DFT results

Q: What does PBEsol+SOC give for CoPt2 in Immm?
A: The average DOS within approximately ±0.2 eV of the Fermi level is 1.083 states/eV per atom, the max. atomic spin moment m_s is 1.907 μB and the largest magnitude of the atomic orbital moment μ_L is 0.053 μB.

Q: What does HSE06 give for AlSiTe3 in C2/m (fixed InSiTe3 cell)?
A: The calculated E_gap is 1.66 eV.

Q: What does r2SCAN+SOC give for Pt3Ag2Cu in P-3m1 (uniaxially strained by -2% along [11-20])?
A: The average DOS within approximately ±0.2 eV of the Fermi level is 0.404 states/eV per atom.

Task: estimate the HSEsol+SOC result for ZrTiNb2N4 in Pmm2.
Answer: average DOS within approximately ±0.2 eV of the Fermi level 0.241 states/eV per atom

Task: estimate the vdW-DF3-opt2 result for Y2CuAl3 in Cm.
Answer: formation energy from the elements -0.50 eV per atom

Q: What does r2SCAN give for MgS in P4_2/mnm ((110)-plane biaxial strain: +1%)?
A: The calculated lowest direct band-gap energy E_dir is 4.011 eV.

Q: What does vdW-DF-cx give for Sc2IrCu in Fm-3m?
A: The cell volume per atom is 16.4 Å³ per atom.

Q: What does PBEsol give for CdHg3Te4 in R3m (remark: without LO-TO splitting)?
A: The top zone-centre optical mode is 148 cm⁻¹.

Q: What does PBEsol give for Ti4RuAlN2 in P-6m2?
A: The cell volume per atom is 12.4 Å³ per atom.

Task: estimate the PET-OMat-S (machine-learned potential) result for Co2AlSi2 in P-3m1 (remark: without LO-TO splitting).
Answer: top zone-centre optical mode 420 cm⁻¹

Q: What does PET-OMAD-S (machine-learned potential) give for Ta2SiGe in Amm2?
A: The Voigt–Reuss–Hill shear modulus is 76.71 GPa, the polycrystalline Young's modulus (Hill) is 202.1 GPa, the isotropic Poisson ratio (VRH) is 0.317, the speed of sound (longitudinal, polycrystalline) is 4.830 km s⁻¹, the transverse acoustic velocity v_T in polycrystalline form is 2.499 km s⁻¹ and the Debye temperature Θ_D from the average sound velocity is 333.1 K.

Q: What does PBEsol give for Al2NP in P3m1?
A: The Voigt–Reuss–Hill shear modulus is 54.99 GPa, the polycrystalline Young's modulus (Hill) is 142.6 GPa, the second-order elastic constant C11 is 188.1 GPa, the second-order elastic constant C12 is 71.95 GPa, the second-order elastic constant C13 is 75.02 GPa and the second-order elastic constant C33 is 237.3 GPa.

Q: What does DD-r2SCANH give for Zn2PtO4 in Cmmm?
A: The calculated lowest direct band-gap energy E_dir is 3.823 eV.

Q: What does HSE06 give for HfW2N3 in R32?
A: The calculated E_gap is 0.00 eV.

Task: estimate the r2SCAN+SOC result for GaInNAs in Pmn21.
Answer: calculated E_gap 0.00 eV

Task: estimate the HSE06 result for MgSO4 in Cmcm.
Answer: calculated E_gap 7.87 eV